DFT results

## PbSi7 (Pm)
GFN1-xTB (tight binding) results
volume: 24.1 Å³ per atom